Computed values

PBE run on Pt2CdIn3Zn2 [I4mm] (remark: doubtful: it includes the strain energy of another functional's geometry) finished: energy of mixing from PtCd2Zn and PtIn2Zn in the P4/mmm structure = -35.83 meV/atom